| Crystal | Symmetry | System | Theory | Remark | Result |
|---|---|---|---|---|---|
| tetragonal Cs2CuBiBr6 | P4/mmm, tetragonal | on the lattice of Cs2CuBiI6 | GGA-PBEsol | doubtful | near-Fermi-level density of states (DOS, window half-width ≈ 0.2 eV) 0.211 states/eV per atom |
| trigonal ordered Sn0.5Si0.5As | P3m1, trigonal | - | RPBE | - | near-Fermi-level density of states (DOS, window half-width ≈ 0.2 eV) 0.394 states/eV per atom; Fermi-surface average of vF 5.664 10⁵ m/s |
| rhombohedral Hf3NbN4 | R-3m, rhombohedral | - | vdW-DF-cx | - | near-Fermi-level density of states (DOS, window half-width ≈ 0.2 eV) 0.335 states/eV per atom |
| ZrSnSe4 | - | 2D form, -1.6% biaxial strain in its plane | GGA-PBEsol | - | near-Fermi-level density of states (DOS, window half-width ≈ 0.2 eV) 0.199 states/eV per atom; E_strain 5.106 meV atom⁻¹; average in-plane stress (tensile positive) -1.240 N/m |
| LaPd2Ge2 | I4/mmm | - | r²SCAN | - | near-Fermi-level density of states (DOS, window half-width ≈ 0.2 eV) 0.515 states/eV per atom |
| monoclinic PdNi3Ge2Si2 | Pm, monoclinic | -2% uniaxial strain along [100] | GGA-PBE | - | near-Fermi-level density of states (DOS, window half-width ≈ 0.2 eV) 0.309 states/eV per atom; E_strain 3.071 meV atom⁻¹; σ_uniaxial (tensile > 0) -3.356 GPa |
| NbWO4 | Cmmm | +2.4% biaxial strain in the (001) plane | GGA-PBE | - | near-Fermi-level density of states (DOS, window half-width ≈ 0.2 eV) 0.499 states/eV per atom; E_strain 20.55 meV atom⁻¹; mean in-plane stress σ∥ (positive = tensile) 11.80 GPa |
| orthorhombic RuNiSnSi | Pmn2_1, orthorhombic | +2.4% biaxial strain in the (100) plane | r²SCAN | - | near-Fermi-level density of states (DOS, window half-width ≈ 0.2 eV) 0.450 states/eV per atom |